Computed values

r2SCAN-L predicts that Mn2InTaO6 (space group R3) has a calculated bandgap of 1.74 eV.